Simulation summary

- vanadium monoboride (No. 62): HSE06 lowest optical phonon frequency at Γ (imaginary shown as negative) 277.6 cm^-1
- theta-TaN (P-6m2), +1.5% biaxial strain in the (10-10) plane: optB88-vdW lowest optical phonon frequency at Γ (imaginary shown as negative) 478.5 cm^-1
- I1 K1 O6 Sr2 (No. 148), -0.75% biaxial strain in the (11-20) plane: PBEsol lowest optical phonon frequency at Γ (imaginary shown as negative) 94.29 cm^-1, orientationally averaged electronic relative permittivity εr,∞ 3.338, long-wavelength index of refraction (isotropic average) 1.827
- MgTiAu4 (Cmmm): r2SCAN lowest optical phonon frequency at Γ (imaginary shown as negative) 34.56 cm^-1
- Al1 Ga1 Se1 Te3 Zn1 (No. 1): HSE12 lowest optical phonon frequency at Γ (imaginary shown as negative) 65.27 cm^-1
- Cs3 Cu1 Rb2 Sb2 (No. 166), +3% shear strain between [0001] and [11-20]: PBEsol lowest optical phonon frequency at Γ (imaginary shown as negative) 32.05 cm^-1, orientationally averaged electronic relative permittivity εr,∞ 7.228, long-wavelength index of refraction (isotropic average) 2.688
- Li3 Nb4 (No. 191): r2SCAN lowest optical phonon frequency at Γ (imaginary shown as negative) -128.1 cm^-1
- β-FeB (Pnma): PET-OMat-S (machine-learned potential) lowest optical phonon frequency at Γ (imaginary shown as negative) 203.1 cm^-1
- Ir1 Mo2 Si3 (No. 123), +3% biaxial strain in the (110) plane: HSE06 lowest optical phonon frequency at Γ (imaginary shown as negative) 10.82 cm^-1
- Ge1 W1 (No. 129): HSE06 lowest optical phonon frequency at Γ (imaginary shown as negative) 148.0 cm^-1
- boron nitride (No. 42): GFN1-xTB (tight binding) lowest optical phonon frequency at Γ (imaginary shown as negative) 635.2 cm^-1
- barium disilicide (No. 191), -1% biaxial strain in the (11-20) plane: PBEsol lowest optical phonon frequency at Γ (imaginary shown as negative) -67.28 cm^-1
- ScCa2BiO6 (R3): r2SCAN lowest optical phonon frequency at Γ (imaginary shown as negative) 169.8 cm^-1, orientationally averaged electronic relative permittivity εr,∞ 4.399, long-wavelength index of refraction (isotropic average) 2.097, optical anisotropy Δn (ne − no) -0.028
- Cu1 Ir1 Ni1 (No. 107), at 5 GPa: HSE06 lowest optical phonon frequency at Γ (imaginary shown as negative) 138.3 cm^-1
- Fe1 Ni1 Re1 (No. 156): HSE06 (remark: not the ground state; doubtful) lowest optical phonon frequency at Γ (imaginary shown as negative) -123.5 cm^-1
- lead sesquioxide (No. 14), +3% uniaxial strain along [100]: PBEsol lowest optical phonon frequency at Γ (imaginary shown as negative) 38.14 cm^-1
- ordered In₀.₂Ga₀.₈P₀.₂As₀.₈ (No. 160), -0.75% biaxial strain in the (0001) plane: r2SCAN lowest optical phonon frequency at Γ (imaginary shown as negative) 39.51 cm^-1
- stannic oxide (No. 12): HSE06 lowest optical phonon frequency at Γ (imaginary shown as negative) 137.3 cm^-1
- ordered LiMg₀.₅Hg₀.₅F₃ (No. 146): r2SCAN lowest optical phonon frequency at Γ (imaginary shown as negative) 99.43 cm^-1, orientationally averaged electronic relative permittivity εr,∞ 2.395, long-wavelength index of refraction (isotropic average) 1.548, optical anisotropy Δn (ne − no) -0.017
- Cd1 Cl3 Li1 (No. 221): PBEsol lowest optical phonon frequency at Γ (imaginary shown as negative) -184.4 cm^-1
- ordered Mg₀.₇₅Zn₀.₂₅Pt (No. 139): r2SCAN lowest optical phonon frequency at Γ (imaginary shown as negative) 77.83 cm^-1
- 1T-tantalum(IV) sulfide (No. 164), +2.4% biaxial strain in the (0001) plane: r²SCAN+D3(BJ) lowest optical phonon frequency at Γ (imaginary shown as negative) 199.6 cm^-1
- ordered HfGeSe₀.₅S₀.₅ (No. 99): PBEsol lowest optical phonon frequency at Γ (imaginary shown as negative) 89.40 cm^-1
- Ba1 Fe1 La2 (No. 160): HSE06 lowest optical phonon frequency at Γ (imaginary shown as negative) -64.68 cm^-1